Relaxed structures from a DFT study of Ni on Si's site at the threading edge (a-type) dislocation in SiC (P63mc)

They can include metastable forms and reference structures, such as a clean host or a free molecule. Learned potentials proposed many of the starting structures, and made any amorphous part.

The defect in the dipole's cell (C240NiSi239, charge +2), relaxed in r2SCAN:
480
Lattice="13.9724 -16.1839 0.0157 16.7774 16.1839 -0.0009 0 0 10.0766" pbc="T T T"
Si 3.009 -3.27 0.004
Si 8.903 -3.332 0.007
Si 11.85 -3.203 0.007
Si 9.947 -0.525 0.006
Si 12.961 -0.451 0.006
Si 16.019 -0.397 0.011
Si 4.048 2.109 0.01
Si 7.651 2.099 0.024
Si 10.853 2.241 0.005
Si 9.012 4.913 0.003
Si 4.808 -0.772 0.074
Si 7.114 -0.802 0.109
Si 19.17 -0.268 0.056
C 5.959 -3.473 1.847
C 14.836 -13.967 1.899
C 10.417 -11.258 1.888
C 13.489 -11.279 1.897
C 16.626 -11.312 1.908
C 8.994 -8.6 1.88
C 12.034 -8.61 1.892
C 15.115 -8.59 1.9
C 18.234 -8.563 1.907
C 21.334 -8.534 1.91
C 7.485 -6.01 1.873
C 10.503 -5.967 1.885
C 13.53 -5.907 1.895
C 16.619 -5.844 1.9
C 19.76 -5.72 1.913
C 22.893 -5.741 1.905
C 8.91 -3.366 1.883
C 3.022 -3.265 1.885
C 11.855 -3.227 1.896
C 14.889 -3.167 1.899
C 18.024 -3.052 1.903
C 24.608 -3.071 1.9
C 21.369 -2.91 1.894
C 7.301 -0.759 1.934
C 4.678 -0.68 1.925
C 1.833 -0.493 1.873
C 10.039 -0.545 1.886
C 12.983 -0.458 1.892
C 16.009 -0.394 1.9
C 26.512 -0.413 1.897
C 29.581 -0.445 1.896
C 23.39 -0.307 1.897
C 19.043 -0.144 1.913
C 4.104 2.099 1.896
C 7.51 2.06 1.904
C 10.787 2.213 1.895
C 28.494 2.247 1.891
C 13.902 2.295 1.887
C 25.447 2.304 1.879
C 16.893 2.393 1.869
C 22.513 2.503 1.884
C 19.771 2.589 1.851
C 5.821 4.818 1.894
C 8.982 4.889 1.902
C 12.11 4.974 1.893
C 15.17 5.031 1.884
C 24.18 5.019 1.872
C 18.172 5.096 1.87
C 21.184 5.157 1.866
C 10.47 7.679 1.893
C 13.567 7.697 1.887
C 16.616 7.711 1.88
C 19.651 7.696 1.874
C 22.725 7.652 1.873
C 21.2 10.216 1.871
C 18.176 10.331 1.88
C 12.055 10.39 1.886
C 15.139 10.374 1.883
C 16.816 13.031 1.884
C 13.761 13.062 1.885
Si 13.201 -14.861 2.526
Si 11.914 -12.164 2.524
Si 15.015 -12.185 2.524
Si 10.496 -9.495 2.523
Si 13.563 -9.497 2.526
Si 16.669 -9.495 2.527
Si 19.789 -9.508 2.527
Si 8.999 -6.862 2.521
Si 5.949 -6.815 2.518
Si 12.027 -6.842 2.524
Si 15.091 -6.79 2.525
Si 18.211 -6.715 2.528
Si 21.324 -6.676 2.53
Si 7.455 -4.294 2.513
Si 4.45 -4.248 2.512
Si 10.421 -4.216 2.521
Si 13.409 -4.123 2.524
Si 16.505 -4.039 2.526
Si 26.142 -4.007 2.53
Si 19.712 -3.851 2.537
Si 22.968 -3.919 2.53
Si 5.979 -1.772 2.51
Si 8.73 -1.623 2.52
Si 3.191 -1.504 2.532
Si 11.574 -1.442 2.521
Si 14.569 -1.382 2.515
Si 17.694 -1.264 2.51
Si 24.902 -1.305 2.533
Si 27.998 -1.348 2.529
Si 5.711 0.978 2.472
Si 9.288 1.176 2.506
Si 2.367 1.255 2.505
Si 12.448 1.317 2.514
Ni 21.08 1.329 2.452
Si 15.493 1.385 2.511
Si 26.903 1.357 2.525
Si 18.443 1.521 2.5
Si 23.876 1.451 2.532
Si 4.209 3.915 2.502
Si 7.422 3.896 2.502
Si 10.597 4.018 2.512
Si 13.688 4.089 2.515
Si 25.638 4.074 2.519
Si 16.712 4.159 2.51
Si 22.632 4.235 2.518
Si 19.713 4.297 2.516
Si 8.93 6.725 2.517
Si 12.037 6.779 2.517
Si 15.105 6.809 2.517
Si 18.136 6.842 2.514
Si 24.229 6.763 2.516
Si 21.183 6.865 2.516
Si 19.665 9.421 2.517
Si 10.48 9.5 2.516
Si 13.589 9.484 2.516
Si 16.643 9.47 2.517
Si 15.259 12.146 2.516
Si 18.268 12.081 2.519
Si 17.06 14.805 2.514
Si 21.789 -1.177 2.586
C 21.166 1.723 4.226
C 5.956 -1.863 4.325
C 13.256 -14.868 4.424
C 11.939 -12.173 4.419
C 15.035 -12.188 4.424
C 10.504 -9.506 4.414
C 13.572 -9.504 4.421
C 16.677 -9.495 4.429
C 19.793 -9.519 4.435
C 9 -6.877 4.404
C 12.027 -6.855 4.415
C 5.943 -6.833 4.398
C 15.089 -6.797 4.425
C 18.215 -6.716 4.435
C 21.325 -6.68 4.438
C 4.443 -4.28 4.384
C 7.455 -4.328 4.389
C 10.416 -4.243 4.404
C 13.388 -4.139 4.419
C 16.488 -4.052 4.43
C 26.159 -4.014 4.431
C 22.964 -3.906 4.443
C 19.722 -3.825 4.444
C 8.752 -1.7 4.4
C 3.234 -1.527 4.406
C 11.525 -1.471 4.414
C 14.496 -1.411 4.411
C 28.057 -1.362 4.421
C 17.581 -1.331 4.394
C 24.974 -1.312 4.417
C 21.942 -1.214 4.407
C 5.659 1.058 4.416
C 9.262 1.176 4.423
C 2.407 1.258 4.415
C 12.389 1.306 4.419
C 26.973 1.343 4.416
C 15.417 1.375 4.414
C 23.993 1.418 4.406
C 18.319 1.542 4.402
C 4.214 3.924 4.412
C 7.413 3.87 4.416
C 10.581 4.007 4.416
C 13.665 4.074 4.415
C 16.684 4.147 4.409
C 25.662 4.056 4.413
C 22.665 4.22 4.391
C 19.678 4.262 4.387
C 8.923 6.712 4.419
C 12.03 6.771 4.417
C 15.098 6.797 4.411
C 18.129 6.825 4.398
C 21.177 6.836 4.393
C 24.233 6.753 4.402
C 19.663 9.401 4.395
C 10.477 9.497 4.42
C 13.594 9.475 4.413
C 16.648 9.458 4.404
C 15.283 12.134 4.408
C 18.286 12.067 4.398
C 17.114 14.787 4.409
Si 14.877 -13.972 5.047
Si 10.445 -11.262 5.044
Si 13.511 -11.285 5.044
Si 16.635 -11.318 5.041
Si 9.001 -8.605 5.042
Si 12.04 -8.618 5.043
Si 15.116 -8.6 5.044
Si 18.235 -8.579 5.047
Si 21.331 -8.554 5.049
Si 7.48 -6.03 5.04
Si 10.496 -5.984 5.042
Si 13.517 -5.922 5.044
Si 16.604 -5.863 5.047
Si 19.757 -5.747 5.049
Si 5.953 -3.52 5.044
Si 8.895 -3.423 5.047
Si 3.048 -3.281 5.033
Si 11.819 -3.247 5.043
Si 14.846 -3.189 5.045
Si 4.79 -0.7 5.001
Si 12.886 -0.471 5.049
Si 26.61 -0.421 5.046
Si 23.541 -0.319 5.041
Si 7.494 2.016 5.039
Si 4.108 2.111 5.023
Si 10.747 2.208 5.039
Si 28.555 2.24 5.046
Si 13.832 2.289 5.044
Si 25.539 2.293 5.049
Si 19.715 2.54 5.015
Si 22.652 2.484 5.007
Si 5.819 4.803 5.032
Si 8.967 4.864 5.029
Si 12.088 4.965 5.036
Si 15.142 5.029 5.039
Si 24.211 5.024 5.043
Si 18.148 5.097 5.04
Si 21.182 5.123 5.034
Si 22.721 7.639 5.038
Si 10.466 7.663 5.035
Si 13.564 7.69 5.036
Si 16.614 7.708 5.036
Si 19.651 7.685 5.035
Si 21.198 10.202 5.037
Si 18.188 10.323 5.034
Si 12.069 10.38 5.036
Si 15.154 10.367 5.035
Si 16.852 13.021 5.034
Si 13.803 13.053 5.033
Si 22.897 -5.763 5.055
Si 17.986 -3.091 5.055
Si 24.653 -3.08 5.053
Si 21.385 -2.94 5.086
Si 7.266 -1.021 5.096
Si 9.957 -0.563 5.064
Si 1.915 -0.503 5.056
Si 29.659 -0.454 5.052
Si 15.836 -0.381 5.056
Si 16.792 2.405 5.059
Si 18.576 -0.088 5.15
C 14.863 -13.969 6.941
C 10.435 -11.252 6.93
C 13.501 -11.274 6.934
C 16.626 -11.309 6.937
C 9.002 -8.583 6.921
C 12.037 -8.601 6.93
C 15.114 -8.59 6.937
C 18.234 -8.578 6.945
C 21.334 -8.547 6.948
C 7.484 -5.999 6.913
C 10.493 -5.95 6.923
C 13.52 -5.902 6.933
C 16.612 -5.853 6.943
C 19.751 -5.743 6.948
C 5.953 -3.498 6.904
C 8.87 -3.351 6.912
C 3.041 -3.279 6.902
C 11.814 -3.222 6.926
C 14.859 -3.169 6.934
C 18 -3.077 6.946
C 24.599 -3.066 6.945
C 5.132 -0.783 6.874
C 6.771 -0.807 6.888
C 2.035 -0.509 6.937
C 9.805 -0.55 6.94
C 12.868 -0.469 6.934
C 29.678 -0.453 6.939
C 15.905 -0.413 6.933
C 26.6 -0.423 6.934
C 18.936 -0.319 6.903
C 23.556 -0.341 6.911
C 4.107 2.114 6.926
C 7.585 2.09 6.937
C 10.797 2.228 6.935
C 28.537 2.244 6.935
C 13.879 2.293 6.934
C 25.515 2.297 6.933
C 16.869 2.363 6.937
C 22.621 2.534 6.867
C 19.758 2.561 6.872
C 5.83 4.797 6.933
C 8.996 4.901 6.925
C 12.112 4.985 6.928
C 15.169 5.03 6.926
C 24.203 5.049 6.919
C 18.166 5.11 6.914
C 21.183 5.174 6.894
C 10.47 7.684 6.93
C 13.569 7.703 6.926
C 16.618 7.721 6.918
C 19.648 7.71 6.909
C 22.724 7.67 6.911
C 21.197 10.223 6.909
C 18.183 10.337 6.913
C 12.055 10.396 6.929
C 15.148 10.382 6.922
C 16.847 13.031 6.917
C 13.78 13.063 6.921
C 22.879 -5.731 6.952
C 21.304 -2.871 6.97
Si 4.579 -2.491 7.544
Si 22.337 0.84 7.532
Si 20.118 0.886 7.54
Si 18.261 3.385 7.55
Si 21.2 3.485 7.53
Si 13.356 -13.051 7.567
Si 16.52 -13.112 7.57
Si 11.989 -10.371 7.565
Si 15.081 -10.393 7.565
Si 18.227 -10.435 7.568
Si 8.965 -10.315 7.564
Si 7.49 -7.711 7.56
Si 10.521 -7.705 7.563
Si 13.565 -7.695 7.564
Si 16.659 -7.677 7.567
Si 19.775 -7.618 7.569
Si 22.876 -7.592 7.571
Si 5.957 -5.18 7.561
Si 8.962 -5.096 7.565
Si 11.965 -5.008 7.562
Si 15.019 -4.973 7.564
Si 18.129 -4.899 7.567
Si 24.492 -4.869 7.567
Si 21.308 -4.786 7.575
Si 7.341 -2.546 7.567
Si 10.244 -2.332 7.564
Si 13.252 -2.261 7.562
Si 16.323 -2.21 7.566
Si 26.261 -2.196 7.565
Si 19.508 -2.091 7.564
Si 23.079 -2.088 7.567
Si 3.757 0.341 7.566
Si 8.086 0.337 7.586
Si 0.562 0.445 7.559
Si 11.227 0.452 7.571
Si 14.278 0.516 7.574
Si 25.167 0.534 7.568
Si 28.213 0.477 7.569
Si 17.266 0.609 7.596
Si 5.838 2.926 7.57
Si 9.124 3.092 7.559
Si 12.276 3.194 7.562
Si 27.074 3.172 7.568
Si 15.315 3.262 7.571
Si 24.127 3.32 7.552
Si 7.388 5.771 7.555
Si 10.52 5.861 7.556
Si 13.614 5.919 7.558
Si 16.644 5.974 7.558
Si 19.661 6.001 7.555
Si 22.718 5.963 7.557
Si 21.19 8.515 7.556
Si 12.022 8.596 7.555
Si 15.1 8.612 7.555
Si 18.144 8.597 7.554
Si 19.729 11.162 7.554
Si 13.637 11.283 7.553
Si 16.705 11.264 7.553
Si 18.425 13.902 7.553
Si 15.384 13.959 7.552
C 8.947 -10.314 9.444
C 7.492 -7.697 9.439
C 5.962 -5.151 9.432
C 8.98 -5.078 9.447
C 4.523 -2.477 9.427
C 7.401 -2.503 9.432
C 3.565 0.369 9.434
C 8.29 0.377 9.442
C 20.414 0.88 9.423
C 22.038 0.852 9.42
C 24.081 3.318 9.434
C 18.306 3.382 9.424
C 21.2 3.531 9.393
C 16.662 5.974 9.442
C 19.665 6.013 9.431
C 22.719 5.976 9.431
C 21.195 8.524 9.437
C 15.099 8.618 9.447
C 18.14 8.602 9.441
C 19.714 11.167 9.442
C 13.618 11.293 9.449
C 16.687 11.273 9.446
C 18.372 13.914 9.444
C 15.331 13.967 9.446
C 14.43 -15.727 9.458
C 16.488 -13.102 9.473
C 13.311 -13.042 9.462
C 11.97 -10.365 9.457
C 15.067 -10.385 9.467
C 18.227 -10.432 9.475
C 10.52 -7.698 9.45
C 13.566 -7.683 9.461
C 16.664 -7.666 9.468
C 19.775 -7.599 9.476
C 22.878 -7.579 9.475
C 11.983 -4.99 9.457
C 15.04 -4.954 9.462
C 18.146 -4.876 9.469
C 24.476 -4.858 9.467
C 21.311 -4.772 9.478
C 10.299 -2.306 9.452
C 13.31 -2.241 9.459
C 16.384 -2.186 9.465
C 26.207 -2.189 9.464
C 19.571 -2.061 9.481
C 23.022 -2.086 9.469
C 11.349 0.474 9.451
C 14.396 0.527 9.459
C 25.023 0.543 9.461
C 28.119 0.485 9.461
C 17.454 0.599 9.461
C 5.844 2.887 9.468
C 9.163 3.11 9.467
C 12.327 3.208 9.459
C 27.023 3.179 9.454
C 15.374 3.269 9.45
C 7.391 5.778 9.462
C 10.536 5.874 9.46
C 13.634 5.927 9.452
C 12.022 8.605 9.453
Si 19.836 2.563 10.046
Si 14.811 -13.963 10.086
Si 13.479 -11.267 10.084
Si 16.609 -11.305 10.088
Si 10.415 -11.24 10.082
Si 8.995 -8.573 10.079
Si 12.032 -8.593 10.082
Si 15.109 -8.584 10.084
Si 18.231 -8.575 10.086
Si 21.333 -8.542 10.088
Si 7.485 -5.974 10.078
Si 10.501 -5.941 10.081
Si 13.528 -5.891 10.081
Si 16.619 -5.843 10.082
Si 19.749 -5.746 10.088
Si 22.885 -5.737 10.081
Si 5.954 -3.433 10.062
Si 14.892 -3.154 10.081
Si 18.031 -3.059 10.079
Si 24.58 -3.056 10.077
Si 21.317 -2.913 10.064
Si 1.904 -0.497 10.067
Si 26.501 -0.41 10.083
Si 29.594 -0.443 10.085
Si 23.342 -0.299 10.078
Si 13.937 2.307 10.078
Si 25.454 2.309 10.076
Si 28.484 2.252 10.083
Si 16.938 2.376 10.069
Si 22.545 2.53 10.063
Si 5.83 4.795 10.072
Si 12.133 4.996 10.077
Si 15.19 5.045 10.075
Si 18.191 5.121 10.07
Si 24.183 5.055 10.074
Si 21.187 5.201 10.071
Si 10.479 7.69 10.073
Si 13.575 7.713 10.073
Si 16.623 7.73 10.073
Si 19.653 7.729 10.074
Si 22.729 7.687 10.074
Si 21.202 10.247 10.075
Si 18.173 10.345 10.074
Si 12.05 10.404 10.069
Si 15.139 10.391 10.072
Si 16.813 13.044 10.074
Si 13.75 13.074 10.07

The defect in the dipole's cell (C240NiSi239, charge +2), relaxed in r2SCAN:
480
Lattice="13.9724 -16.1839 0.0157 16.7774 16.1839 -0.0009 0 0 10.0766" pbc="T T T"
Si 3.006 -3.256 0.002
Si 11.865 -3.209 0.009
Si 14.907 -3.157 0.009
Si 7.121 -0.829 0.003
Si 9.971 -0.533 0.006
Si 12.988 -0.457 0.009
Si 16.049 -0.401 0.02
Si 7.646 2.067 0.016
Si 10.877 2.231 0.007
Si 13.976 2.296 0.012
Si 16.988 2.364 0.014
Si 9.013 4.895 0.004
Si 12.149 4.984 0.006
Si 15.211 5.036 0.008
Si 18.207 5.121 0.012
Si 16.629 7.73 0.003
Si 4.818 -0.75 0.056
Si 19.221 -0.277 0.105
C 5.97 -3.453 1.842
C 7.391 -0.994 1.793
C 14.781 -13.958 1.898
C 10.377 -11.266 1.888
C 13.458 -11.28 1.897
C 16.596 -11.301 1.908
C 8.978 -8.602 1.881
C 12.02 -8.618 1.891
C 15.101 -8.591 1.901
C 18.229 -8.576 1.908
C 21.333 -8.556 1.91
C 7.485 -5.999 1.87
C 10.507 -5.982 1.882
C 13.53 -5.91 1.896
C 16.621 -5.85 1.901
C 22.9 -5.773 1.899
C 19.76 -5.738 1.91
C 8.939 -3.406 1.87
C 3.034 -3.23 1.886
C 11.868 -3.229 1.898
C 14.902 -3.168 1.903
C 18.032 -3.052 1.908
C 24.602 -3.077 1.893
C 21.387 -2.983 1.869
C 4.723 -0.616 1.927
C 1.838 -0.478 1.871
C 10.069 -0.542 1.897
C 13.008 -0.462 1.895
C 16.031 -0.399 1.907
C 26.492 -0.415 1.887
C 29.57 -0.441 1.892
C 23.367 -0.328 1.867
C 7.488 1.958 1.903
C 4.016 2.145 1.891
C 10.819 2.207 1.899
C 28.421 2.245 1.892
C 13.969 2.288 1.899
C 25.295 2.293 1.888
C 17.036 2.388 1.89
C 22.141 2.532 1.862
C 20.202 2.579 1.872
C 5.81 4.792 1.897
C 8.975 4.847 1.905
C 12.128 4.96 1.9
C 15.202 5.021 1.893
C 24.139 5.018 1.878
C 18.213 5.088 1.886
C 21.182 5.219 1.868
C 10.473 7.651 1.895
C 13.577 7.687 1.891
C 16.63 7.711 1.887
C 19.649 7.725 1.877
C 22.723 7.677 1.873
C 21.203 10.24 1.871
C 12.055 10.379 1.885
C 15.141 10.376 1.884
C 18.178 10.354 1.881
C 16.814 13.043 1.883
C 13.756 13.063 1.881
C 19.099 -0.186 1.997
Si 13.139 -14.856 2.525
Si 11.872 -12.168 2.523
Si 14.978 -12.178 2.525
Si 10.475 -9.503 2.523
Si 13.546 -9.501 2.526
Si 16.652 -9.489 2.528
Si 19.786 -9.519 2.528
Si 8.995 -6.866 2.52
Si 12.03 -6.853 2.524
Si 5.949 -6.8 2.519
Si 15.091 -6.79 2.527
Si 18.212 -6.723 2.527
Si 21.325 -6.692 2.529
Si 7.465 -4.293 2.512
Si 4.449 -4.23 2.512
Si 10.451 -4.241 2.52
Si 13.425 -4.125 2.527
Si 16.518 -4.041 2.529
Si 22.975 -3.958 2.523
Si 26.134 -4.01 2.525
Si 19.715 -3.866 2.534
Si 5.979 -1.757 2.518
Si 8.83 -1.691 2.524
Si 3.206 -1.467 2.535
Si 11.612 -1.443 2.53
Si 14.594 -1.378 2.526
Si 17.689 -1.256 2.538
Si 21.88 -1.296 2.53
Si 24.884 -1.292 2.519
Si 27.979 -1.342 2.523
Si 5.494 1.095 2.51
Si 9.348 1.168 2.523
Si 2.297 1.277 2.51
Si 12.506 1.312 2.524
Si 15.597 1.381 2.531
Si 26.797 1.357 2.523
Si 23.612 1.457 2.525
Si 18.674 1.57 2.511
Si 4.167 3.946 2.508
Si 7.409 3.856 2.512
Si 10.615 4.008 2.518
Si 13.722 4.079 2.525
Si 25.582 4.062 2.518
Si 16.758 4.153 2.525
Si 22.578 4.234 2.515
Si 19.769 4.282 2.52
Si 8.927 6.703 2.519
Si 12.049 6.766 2.521
Si 15.121 6.802 2.523
Si 18.155 6.838 2.524
Si 24.207 6.761 2.52
Si 21.179 6.9 2.521
Si 19.662 9.441 2.52
Si 10.484 9.479 2.514
Si 13.592 9.478 2.517
Si 16.648 9.474 2.52
Si 18.269 12.102 2.519
Si 15.255 12.15 2.515
Si 17.051 14.815 2.512
Ni 20.514 0.181 3.56
C 5.973 -1.828 4.324
C 13.219 -14.864 4.422
C 11.912 -12.174 4.418
C 15.01 -12.184 4.424
C 10.49 -9.508 4.414
C 13.559 -9.505 4.421
C 16.664 -9.493 4.429
C 19.788 -9.529 4.436
C 8.996 -6.876 4.403
C 12.027 -6.859 4.415
C 5.941 -6.819 4.398
C 15.087 -6.798 4.426
C 18.214 -6.724 4.434
C 21.325 -6.692 4.435
C 4.446 -4.259 4.381
C 7.459 -4.318 4.386
C 10.431 -4.252 4.401
C 13.397 -4.142 4.421
C 16.493 -4.055 4.433
C 26.151 -4.016 4.427
C 22.954 -3.912 4.436
C 19.718 -3.831 4.44
C 8.782 -1.711 4.396
C 3.245 -1.5 4.407
C 11.547 -1.473 4.42
C 14.516 -1.407 4.422
C 28.037 -1.358 4.417
C 17.568 -1.311 4.425
C 24.938 -1.308 4.408
C 21.852 -1.159 4.357
C 5.578 1.092 4.426
C 9.28 1.168 4.431
C 2.369 1.274 4.417
C 12.413 1.3 4.427
C 26.926 1.341 4.41
C 15.45 1.364 4.427
C 23.931 1.419 4.384
C 18.35 1.564 4.406
C 4.188 3.937 4.416
C 7.406 3.852 4.42
C 10.591 3.998 4.422
C 13.681 4.067 4.424
C 16.698 4.146 4.42
C 25.635 4.056 4.41
C 19.695 4.244 4.402
C 22.638 4.19 4.397
C 8.923 6.696 4.421
C 12.037 6.761 4.421
C 15.107 6.795 4.418
C 18.138 6.824 4.408
C 21.175 6.848 4.397
C 24.217 6.75 4.405
C 19.664 9.416 4.397
C 10.478 9.485 4.419
C 13.596 9.473 4.414
C 16.653 9.463 4.407
C 15.28 12.139 4.407
C 18.288 12.083 4.398
C 17.107 14.799 4.407
C 21.143 1.501 4.63
Si 14.835 -13.965 5.047
Si 10.416 -11.266 5.044
Si 13.484 -11.285 5.044
Si 16.609 -11.307 5.044
Si 8.986 -8.61 5.042
Si 12.028 -8.623 5.044
Si 15.104 -8.599 5.045
Si 18.228 -8.582 5.047
Si 21.331 -8.562 5.049
Si 7.478 -6.027 5.038
Si 10.499 -5.994 5.042
Si 13.518 -5.925 5.045
Si 16.606 -5.863 5.048
Si 19.756 -5.749 5.046
Si 5.957 -3.51 5.036
Si 8.915 -3.441 5.044
Si 3.048 -3.262 5.032
Si 11.835 -3.253 5.045
Si 14.858 -3.188 5.048
Si 24.639 -3.079 5.043
Si 4.798 -0.668 5.009
Si 29.637 -0.451 5.048
Si 26.575 -0.425 5.038
Si 23.489 -0.314 5.023
Si 7.493 2.016 5.05
Si 4.055 2.136 5.04
Si 10.773 2.204 5.049
Si 28.51 2.239 5.041
Si 25.484 2.29 5.03
Si 5.806 4.8 5.035
Si 8.975 4.854 5.032
Si 12.105 4.957 5.041
Si 15.161 5.024 5.049
Si 24.179 5.013 5.043
Si 18.167 5.088 5.05
Si 21.18 5.128 5.035
Si 22.713 7.646 5.04
Si 10.471 7.653 5.035
Si 13.571 7.686 5.04
Si 16.623 7.707 5.041
Si 19.653 7.694 5.04
Si 21.197 10.214 5.037
Si 18.188 10.334 5.035
Si 12.068 10.376 5.034
Si 15.154 10.368 5.036
Si 16.846 13.029 5.033
Si 13.793 13.055 5.029
Si 22.898 -5.765 5.05
Si 17.985 -3.076 5.058
Si 21.374 -2.928 5.061
Si 7.307 -1.071 5.128
Si 9.988 -0.567 5.066
Si 1.903 -0.492 5.054
Si 12.92 -0.478 5.056
Si 15.895 -0.402 5.064
Si 18.745 -0.112 5.087
Si 13.867 2.279 5.051
Si 16.825 2.396 5.063
Si 19.722 2.538 5.092
Si 22.61 2.458 5.069
C 14.835 -13.966 6.941
C 10.416 -11.254 6.93
C 13.481 -11.276 6.934
C 16.608 -11.308 6.939
C 8.995 -8.579 6.92
C 12.028 -8.604 6.93
C 15.105 -8.592 6.938
C 18.229 -8.586 6.945
C 21.332 -8.56 6.947
C 7.484 -5.992 6.911
C 10.496 -5.953 6.922
C 13.52 -5.905 6.935
C 16.613 -5.858 6.945
C 19.75 -5.753 6.943
C 22.879 -5.743 6.946
C 5.951 -3.492 6.894
C 8.885 -3.357 6.904
C 3.042 -3.264 6.902
C 11.824 -3.226 6.928
C 14.868 -3.174 6.938
C 24.592 -3.07 6.937
C 5.14 -0.773 6.875
C 6.782 -0.806 6.891
C 9.822 -0.555 6.937
C 2.028 -0.501 6.936
C 12.886 -0.473 6.94
C 29.664 -0.451 6.936
C 15.924 -0.418 6.947
C 26.582 -0.426 6.927
C 18.946 -0.316 6.905
C 23.533 -0.339 6.897
C 4.08 2.122 6.936
C 7.587 2.082 6.94
C 10.812 2.221 6.944
C 28.509 2.242 6.931
C 13.899 2.285 6.943
C 25.486 2.297 6.922
C 19.744 2.583 6.933
C 22.628 2.558 6.909
C 5.823 4.787 6.935
C 8.998 4.888 6.928
C 12.122 4.975 6.934
C 15.18 5.024 6.937
C 18.169 5.113 6.928
C 24.192 5.056 6.921
C 21.179 5.192 6.892
C 10.473 7.672 6.931
C 13.574 7.698 6.93
C 16.621 7.725 6.924
C 19.646 7.722 6.913
C 22.719 7.683 6.912
C 21.194 10.236 6.909
C 18.182 10.349 6.914
C 12.054 10.39 6.927
C 15.147 10.384 6.923
C 16.844 13.039 6.916
C 13.774 13.063 6.918
C 18.007 -3.079 6.952
C 21.303 -2.873 6.954
C 16.891 2.353 6.952
Si 7.352 -2.566 7.548
Si 4.581 -2.481 7.541
Si 22.329 0.857 7.534
Si 21.196 3.503 7.537
Si 15.372 13.96 7.549
Si 13.323 -13.052 7.566
Si 16.488 -13.106 7.571
Si 11.968 -10.375 7.565
Si 15.06 -10.393 7.566
Si 18.215 -10.439 7.569
Si 8.948 -10.313 7.564
Si 7.485 -7.707 7.559
Si 10.514 -7.71 7.562
Si 13.557 -7.697 7.565
Si 16.654 -7.68 7.567
Si 19.773 -7.625 7.567
Si 5.956 -5.177 7.556
Si 8.968 -5.104 7.561
Si 11.97 -5.013 7.563
Si 15.024 -4.975 7.566
Si 18.133 -4.898 7.567
Si 24.488 -4.872 7.562
Si 21.309 -4.792 7.561
Si 10.259 -2.337 7.562
Si 13.267 -2.266 7.565
Si 16.336 -2.21 7.571
Si 26.248 -2.198 7.559
Si 19.513 -2.076 7.566
Si 23.069 -2.087 7.554
Si 3.744 0.348 7.563
Si 8.114 0.336 7.57
Si 0.542 0.448 7.556
Si 11.253 0.445 7.573
Si 14.31 0.505 7.579
Si 25.143 0.533 7.555
Si 28.19 0.475 7.563
Si 17.313 0.586 7.599
Si 20.115 0.894 7.562
Si 5.825 2.923 7.572
Si 9.134 3.083 7.564
Si 12.3 3.185 7.569
Si 15.342 3.249 7.58
Si 27.04 3.165 7.564
Si 24.115 3.332 7.576
Si 18.266 3.392 7.593
Si 7.387 5.762 7.556
Si 10.528 5.85 7.559
Si 13.627 5.911 7.565
Si 16.653 5.975 7.567
Si 19.661 6.009 7.561
Si 22.711 5.972 7.559
Si 21.186 8.524 7.557
Si 8.906 8.582 7.553
Si 12.025 8.589 7.556
Si 15.102 8.612 7.559
Si 18.143 8.605 7.558
Si 19.726 11.173 7.553
Si 13.633 11.282 7.551
Si 16.701 11.27 7.553
Si 18.417 13.91 7.552
C 8.929 -10.31 9.446
C 7.488 -7.688 9.437
C 10.513 -7.702 9.449
C 5.961 -5.143 9.429
C 8.985 -5.085 9.441
C 4.527 -2.461 9.431
C 7.411 -2.534 9.401
C 3.56 0.376 9.434
C 8.312 0.366 9.422
C 25.008 0.539 9.447
C 20.425 0.881 9.437
C 22.045 0.862 9.417
C 21.199 3.566 9.369
C 19.663 6.032 9.435
C 22.714 5.995 9.431
C 21.191 8.54 9.438
C 18.139 8.616 9.444
C 19.714 11.183 9.444
C 13.615 11.289 9.448
C 16.684 11.281 9.447
C 18.369 13.923 9.443
C 15.324 13.969 9.443
C 14.418 -15.725 9.456
C 16.456 -13.098 9.473
C 13.278 -13.044 9.462
C 11.948 -10.369 9.457
C 15.047 -10.386 9.467
C 18.217 -10.443 9.476
C 13.556 -7.686 9.462
C 16.659 -7.674 9.47
C 19.773 -7.615 9.474
C 11.985 -4.994 9.458
C 15.043 -4.96 9.465
C 18.15 -4.884 9.471
C 24.474 -4.869 9.463
C 21.313 -4.795 9.463
C 10.308 -2.31 9.453
C 13.321 -2.247 9.462
C 16.395 -2.194 9.471
C 26.199 -2.193 9.458
C 19.588 -2.072 9.491
C 23.016 -2.095 9.455
C 11.366 0.465 9.454
C 14.419 0.519 9.465
C 28.103 0.482 9.454
C 17.49 0.586 9.486
C 5.83 2.873 9.471
C 9.164 3.088 9.476
C 12.349 3.196 9.468
C 26.985 3.173 9.455
C 15.408 3.259 9.466
C 24.056 3.328 9.451
C 18.339 3.383 9.465
C 7.389 5.76 9.464
C 10.54 5.853 9.465
C 13.647 5.917 9.46
C 16.675 5.975 9.453
C 8.907 8.585 9.457
C 12.024 8.593 9.455
C 15.103 8.617 9.452
Si 21.322 -2.94 10.046
Si 14.774 -13.961 10.085
Si 13.453 -11.27 10.084
Si 16.586 -11.301 10.087
Si 10.387 -11.247 10.082
Si 8.985 -8.574 10.079
Si 12.02 -8.599 10.082
Si 15.098 -8.585 10.084
Si 18.226 -8.582 10.085
Si 21.333 -8.555 10.086
Si 7.485 -5.972 10.075
Si 10.506 -5.95 10.078
Si 13.531 -5.895 10.083
Si 16.622 -5.847 10.083
Si 19.751 -5.757 10.084
Si 22.886 -5.754 10.074
Si 5.954 -3.432 10.053
Si 8.918 -3.347 10.07
Si 18.043 -3.061 10.085
Si 24.571 -3.061 10.07
Si 1.892 -0.49 10.062
Si 26.481 -0.411 10.073
Si 29.576 -0.442 10.081
Si 23.331 -0.298 10.06
Si 4.013 2.122 10.072
Si 28.442 2.248 10.082
Si 25.404 2.304 10.086
Si 22.505 2.55 10.067
Si 19.888 2.57 10.074
Si 5.822 4.786 10.072
Si 24.163 5.059 10.081
Si 21.184 5.219 10.074
Si 10.482 7.674 10.074
Si 13.582 7.705 10.077
Si 19.65 7.742 10.078
Si 22.724 7.699 10.076
Si 21.198 10.257 10.074
Si 12.048 10.396 10.068
Si 15.137 10.391 10.073
Si 18.17 10.357 10.076
Si 13.74 13.073 10.067
Si 16.805 13.05 10.073
